Simulation summary

- trigonal As2 Sb1 Y3 (P-3m1, trigonal): r²SCAN+rVV10 small-sphere absorption in water over the 400–700 nm range 12 μm²/μm³, small-sphere absorption in water over the 700–1350 nm range 4.9 μm²/μm³
- tetragonal Au1 Ru2 Y3 (P4/mmm, tetragonal): r2SCAN small-sphere absorption in water over the 400–700 nm range 21 μm²/μm³, small-sphere absorption in water over the 700–1350 nm range 5.9 μm²/μm³
- tetragonal Ca1 La1 Sn1 (P4/nmm, tetragonal): r2SCAN small-sphere absorption in water over the 400–700 nm range 16 μm²/μm³, small-sphere absorption in water over the 700–1350 nm range 4.2 μm²/μm³
- monoclinic Bi5 Mg7 (C2/m, monoclinic): r²SCAN+rVV10 small-sphere absorption in water over the 400–700 nm range 7.3 μm²/μm³, small-sphere absorption in water over the 700–1350 nm range 5.9 μm²/μm³
- hexagonal Al1 Ge1 Hf4 N2 (P-6m2, hexagonal): r2SCAN small-sphere absorption in water over the 400–700 nm range 14 μm²/μm³, small-sphere absorption in water over the 700–1350 nm range 5.7 μm²/μm³
- tetragonal Ca1 Pd2 Y1 (P4/mmm, tetragonal): r2SCAN small-sphere absorption in water over the 400–700 nm range 36 μm²/μm³, small-sphere absorption in water over the 700–1350 nm range 5.4 μm²/μm³
- LaWN3 (Amm2): r2SCAN small-sphere absorption in water over the 400–700 nm range 4.2 μm²/μm³, small-sphere absorption in water over the 700–1350 nm range 2.8 μm²/μm³
- Sc2PtSe (Cmcm): r2SCAN small-sphere absorption in water over the 400–700 nm range 15 μm²/μm³, small-sphere absorption in water over the 700–1350 nm range 10 μm²/μm³
- tetragonal Ga1 Hf1 Sc2 (P4/mmm, tetragonal): r2SCAN small-sphere absorption in water over the 400–700 nm range 17 μm²/μm³, small-sphere absorption in water over the 700–1350 nm range 5.7 μm²/μm³
- tetragonal Ge4 Pt3 Ti1 Y2 (P-4m2, tetragonal): r2SCAN small-sphere absorption in water over the 400–700 nm range 16 μm²/μm³, small-sphere absorption in water over the 700–1350 nm range 5.8 μm²/μm³
- cubic Au1 In7 (Fm-3m, cubic): r2SCAN small-sphere absorption in water over the 400–700 nm range 4.2 μm²/μm³, small-sphere absorption in water over the 700–1350 nm range 1.1 μm²/μm³
- CaAu8Al2 (C2/m): r2SCAN small-sphere absorption in water over the 400–700 nm range 18 μm²/μm³, small-sphere absorption in water over the 700–1350 nm range 3.6 μm²/μm³
- orthorhombic Al1 La2 Pd2 (Immm, orthorhombic): r2SCAN small-sphere absorption in water over the 400–700 nm range 22 μm²/μm³, small-sphere absorption in water over the 700–1350 nm range 5.1 μm²/μm³
- monoclinic As4 Ca2 Ti1 Zr1 (P2/m, monoclinic): r2SCAN small-sphere absorption in water over the 400–700 nm range 14 μm²/μm³, small-sphere absorption in water over the 700–1350 nm range 5.6 μm²/μm³
- hexagonal Al1 Au1 Ca1 (P-62m, hexagonal): r2SCAN small-sphere absorption in water over the 400–700 nm range 24 μm²/μm³, small-sphere absorption in water over the 700–1350 nm range 6.8 μm²/μm³
- hexagonal In3 Ir1 La3 Sn2 (P-62m, hexagonal): r2SCAN small-sphere absorption in water over the 400–700 nm range 11 μm²/μm³, small-sphere absorption in water over the 700–1350 nm range 3.5 μm²/μm³